Simulation summary

According to HSE06, H interstitial in the interfacial region of Al2O3 on As-terminated (001) GaAs (3.5 Å into the amorphous Al2O3 from interface 2, the lower As-terminated (001) face of GaAs against Al2O3, bonded to 1 O at charge +1, bonded to 1 Al at charge -1) (remark: one site in one model; shallow levels aren't counted; its depth differs with its charge) has a lowest-energy charge state with the Fermi level at the GaAs valence band edge of 1 e and a charge state with the lowest formation energy for EF at the CBM of GaAs of -1 e.